First-principles data

| Compound | Space group | System | Theory | Remark | Result |
|---|---|---|---|---|---|
| Ti2Nb2C3Cl2 | P-3m1, trigonal | - | r²SCAN | - | phonon-limited resistivity at room temperature along the most conductive direction (r2SCAN) 57.42 micro-ohm cm; r2SCAN electrical resistivity anisotropy ratio (max/min) 46.00; electrical resistivity due to phonon scattering at 77 K, calculated with Ziman's formula and the r2SCAN functional 10.98 micro-ohm cm; temperature coefficient of the phonon-limited resistivity at room temperature in r2SCAN 0.399 % per K; Drude relaxation time at room temperature (r2SCAN) 4.4 fs; ħω_p (r²SCAN) 3.61 eV |
| manganese iron arsenide (Mn4FeAs4) | I4/m, tetragonal | - | r²SCAN | - | K0 54 GPa |
| ZnAl2GeSb4 | I-4 | - | HSE06 | - | theoretical Eg^dir 0.83 eV |
| CuBeSi3As5 | P1 | (1-10) surface | r²SCAN | may be polar | surface energy γ 0.9 J/m2 |